formula, space group, case, theory, workfunction [eV]
Ti2V3C5, C2/m, (101) surface, r²SCAN, 4.0
Mg6In2N, P4/mmm, (201) surface, r²SCAN, 3.6
ZnAg2Ba6, #69, (153)-oriented surface, r2SCAN+rVV10, 2.5
Nb4WSi3, I4/mcm, (210) surface, r²SCAN, 4.3
Co5Mn6Ge, #65, (100)-oriented surface, r²SCAN, 4.4
IrNb6Si, #200, (110)-oriented surface, r²SCAN, 4.0
Sn2Ag2Sr, #139, (103)-oriented surface, r²SCAN, 3.8
Al4Cu4Ba, #139, (100)-oriented surface, r²SCAN, 3.6
LiGe, #10, (110)-oriented surface, r²SCAN, 3.8
HgAu3, #221, (111)-oriented surface, PBEsol, 5.0
Zn8Cu9Ca2, #166, (10-10)-oriented surface, r²SCAN, 3.9
CoFe18Ho5As12, #189, (10-10)-oriented surface, r²SCAN, 4.1
Ba2SbO4, #139, (112)-oriented surface, PBEsol, 1.8
barium digermanide, #164, (01-11)-oriented surface, r²SCAN, 3.4
Y2N, R-3m, (0001) surface, r2SCAN+rVV10, 4.0
scandium monosilicide, #62, (110)-oriented surface, r²SCAN, 3.8
Ti4C2ON, R-3m, (01-18) surface, r²SCAN, 3.0
Sc4SiB4S, #187, (11-20)-oriented surface, r²SCAN, 3.3
TaNbNi8, P4/m, "(110) surface, no spin", r²SCAN, 4.5
Ru2NbTi, #225, (111)-oriented surface, PBEsol, 3.8
IrBaP, #198, (100)-oriented surface, r2SCAN+rVV10, 2.4
Ni2Ga2Al, P-3m1, "(11-20) surface, no spin", r²SCAN, 4.8
Be2Fe3Si3, #123, "(111)-oriented surface, spin-unpolarized", PBEsol, 4.7
ZrAg2, P6/mmm, (11-22) surface, r²SCAN, 4.0